compound, system, theory, remark, thermochemical onset at 0 K [eV]
the gas-phase ion-pair formation e⁻ + CrO2(OH)2 → CrO2(OH)⁺ + OH⁻ + e⁻, -, r²SCAN-D4//ωB97X-D3(BJ), not checked against measurements, 12.17
gas-phase ion-pair formation e⁻ + PhNO2 → Ph⁺ + NO2⁻ + e⁻, parent molecule: nitrobenzene, CCSD(T)//ωB97X-D3(BJ), not checked against measurements, 9.12
gas-phase dissociative ionization e⁻ + SiF2(NEt2) → SiF2⁺ + NEt2 + 2 e⁻, -, CCSD(T)//ωB97X-D3(BJ), not checked against measurements, 12.79
the gas-phase dissociative ionization e⁻ + AlH2(OSiMe3) → AlH2⁺ + OSiMe3 + 2 e⁻, -, CCSD(T)//ωB97X-D3(BJ), not checked against measurements, 12.99
the gas-phase dissociative electron attachment e⁻ + CrOF3 → CrOF2⁻ + F, -, B2GP-PLYP-D3(BJ)//ωB97X-D3(BJ), not checked against measurements; the double hybrid and the other functionals disagree; spin-contaminated, 0.33
the gas-phase dissociative electron attachment e⁻ + AlCl(AsH3) → Al(AsH3)⁻ + Cl, -, ωB97M-V//ωB97X-D3(BJ), not checked against measurements, 4.83
gas-phase dissociative electron attachment e⁻ + ClO3F → ClO2F⁻ (much stretched) + O, -, CCSD(T)//ωB97X-D3(BJ), not checked against measurements, -0.15
the gas-phase dissociative ionization e⁻ + SnH → Sn + H⁺ + 2 e⁻, -, PBE0-D3(BJ)//ωB97X-D3(BJ), not checked against measurements; an atom's spin-orbit lowering may be too small, 16.10
"e + Mo(CO)₅(N₂) → N₂ + Mo(CO)₅+ + 2e (dissociative ionization, gas phase)", -, PBE0-D3(BJ)//ωB97X-D3(BJ), not checked against measurements, 9.18
the gas-phase dissociative electron attachment e⁻ + TiClBr → TiBr⁻ + Cl, -, ωB97M-V//ωB97X-D3(BJ), not checked against measurements, 3.78
free-electron attachment to vapor-phase SnH₂(OH₂) releasing one hydrogen atom and leaving SnH(OH₂)⁻ as a loosely bound adduct of its fragments, -, r²SCAN-D4//ωB97X-D3(BJ), not checked against measurements, 1.37
gas-phase dissociative ionization e⁻ + Rh(MeCp)(C2H4)2 → Rh(MeCp)(C2H4)⁺ + C2H4 + 2 e⁻, -, PBE0-D3(BJ)//ωB97X-D3(BJ), not checked against measurements, 8.13
the gas-phase ion-pair formation e⁻ + Mo(allyl) → Mo⁺ + allyl⁻ + e⁻, -, CCSD(T)//ωB97X-D3(BJ), not checked against measurements, 8.43
gas-phase ion-pair formation e⁻ + NiCpF → NiF⁻ + Cp⁺ + e⁻, -, ωB97M-V//ωB97X-D3(BJ), not checked against measurements; a ground state's spin is unsure; an electronic state is unsure, 10.45
"dissociative electron ionisation of an isolated TaI₂ molecule into TaI⁺, atomic iodine and 2 outgoing electrons", -, B2GP-PLYP-D3(BJ)//ωB97X-D3(BJ), "not checked against measurements; includes a large, rough spin-orbit shift; a ground state's spin is unsure", 10.96
gas-phase dissociative ionization e⁻ + CuCp(NMe3) → Cu(NMe3) + Cp⁺ + 2 e⁻, -, PBE0-D3(BJ)//ωB97X-D3(BJ), not checked against measurements, 11.37
gas-phase ion-pair formation e⁻ + Sn(OtBu)2 → Sn(OtBu)⁺ + OtBu⁻ + e⁻, -, B2GP-PLYP-D3(BJ)//ωB97X-D3(BJ), not checked against measurements, 7.99
gas-phase dissociative ionization e⁻ + InMe(NHtBu) → In(NHtBu) + CH3⁺ + 2 e⁻, -, PBE0-D3(BJ)//ωB97X-D3(BJ), not checked against measurements, 10.79
the gas-phase dissociative electron attachment e⁻ + BOF → BF + O⁻, -, CCSD(T)//ωB97X-D3(BJ), not checked against measurements, 5.89
gas-phase ionizing electron–SnBrI₂ collision yielding Br + SnI₂⁺ + 2e with the ion in a rearranged structure, -, ωB97M-V//ωB97X-D3(BJ), not checked against measurements, 10.29
gas-phase dissociative electron attachment e⁻ + SiMe2(nBu) → SiMe2 + nBu⁻, -, CCSD(T)//ωB97X-D3(BJ), not checked against measurements, 2.52
the gas-phase dissociative ionization e⁻ + ZrCp2Cl → ZrCp2⁺ + Cl + 2 e⁻, -, B2GP-PLYP-D3(BJ)//ωB97X-D3(BJ), not checked against measurements, 10.52
dissociation of an isolated SCl₃ molecule into SCl₂ and Cl⁻ upon capture of a free electron, -, ωB97M-V//ωB97X-D3(BJ), not checked against measurements, -2.93
the gas-phase dissociative ionization e⁻ + InMeF2 → InMeF⁺ + F + 2 e⁻, -, CCSD(T)//ωB97X-D3(BJ), not checked against measurements, 12.02
free-electron attachment to vapor-phase GeF₄(OH₂) releasing one fluorine atom and leaving GeF₃(OH₂)⁻ as a loosely bound adduct of its fragments, -, ωB97M-V//ωB97X-D3(BJ), not checked against measurements, 1.15
polar dissociation of an isolated CoI(CO) molecule to Co(CO)⁺ and I⁻ by electron impact, -, B2GP-PLYP-D3(BJ)//ωB97X-D3(BJ), not checked against measurements, 7.47
"dissociative electron ionisation of an isolated GeH₃(NH₂) molecule into GeH₂(NH₂)⁺, atomic hydrogen and 2 outgoing electrons", -, CCSD(T)//ωB97X-D3(BJ), not checked against measurements, 10.28
gas-phase dissociative ionization e⁻ + CH2NHMe → MeN=CH2⁺ + H + 2 e⁻, parent molecule: methylaminomethyl radical, B2GP-PLYP-D3(BJ)//ωB97X-D3(BJ), not checked against measurements, 10.45
the gas-phase dissociative electron attachment e⁻ + BCl2I → BClI + Cl⁻, -, PBE0-D3(BJ)//ωB97X-D3(BJ), not checked against measurements, 1.43
gas-phase reaction e + SiH₃(NiPr₂) → SiH₃ + NiPr₂⁺ + 2e with rearrangement of the cation, -, CCSD(T)//ωB97X-D3(BJ), not checked against measurements, 8.88
EI fragmentation GaO(OH) + e⁻ → [OH]⁺ + GaO + 2e⁻ (gas phase), -, PBE0-D3(BJ)//ωB97X-D3(BJ), not checked against measurements, 16.55
gas-phase dissociative electron attachment e⁻ + tBuCOOH → (CH3)2CC(O)OH + CH3⁻, parent molecule: pivalic acid, PBE0-D3(BJ)//ωB97X-D3(BJ), not checked against measurements, 3.19